DFT results

- Sr5Hf2N6 in C2/m, #12: DFT (r2SCAN) volume 19.3 Å³/atom